DFT results

Within r²SCAN, NiIr5 in Cmmm is found to have a magnetization of 0.20 T and a spin polarisation at the Fermi level of 17 %.

Within r2SCAN+U, CaFe3O(PO4)3 in #11 is found to have a magnetization of 0.24 T.

Within r²SCAN, CaLaOsO6 in #149 is found to have a magnetization of 0.089 T and a spin polarisation at the Fermi level of 100 %.

Within r2SCAN+rVV10, Ce6BiS12 in #148 is found to have a magnetization of 0.071 T and a spin polarisation at the Fermi level of 100 %.

Na2CrF5 in #15 was studied in r2SCAN+U, where its magnetization equals 0.34 T.

SrCa10Mg2 in Fmmm was studied in r²SCAN, where its magnetization equals 0.015 T and its spin polarisation at the Fermi level equals 11 %.

Within r²SCAN, K2CuF8 in #12 is found to have a magnetization of 0.069 T.

Within r²SCAN, Hf4MnIn3 in #123 is found to have a magnetization of 0.15 T and a spin polarisation at the Fermi level of 5 %.

C22H38F6MnN8O4P in #2 was studied in r2SCAN+rVV10, where its magnetization equals 0.067 T.

C10H8Cl2CuN2 in #2 was studied in r2SCAN+rVV10, where its magnetization equals 0.047 T.

Within r²SCAN, V6Cr5Ni in #71 is found to have a magnetization of 0.070 T and a spin polarisation at the Fermi level of -71 %.

TaNi9In2 in P4/mmm was studied in r²SCAN, where its magnetization equals 0.056 T and its spin polarisation at the Fermi level equals -73 %.

Within r²SCAN, Cu2ZnO4 in P3m1 is found to have a magnetization of 0.22 T and a spin polarisation at the Fermi level of 16 %.

Mg2Co3Ga in #166 was studied in r²SCAN, where its magnetization equals 0.59 T and its spin polarisation at the Fermi level equals -27 %.

Within r2SCAN+U, KVMo2O8 in #15 is found to have a magnetization of 0.12 T.

Within r2SCAN+U, Rb2WF7 in Pmn21 is found to have a magnetization of 0.064 T.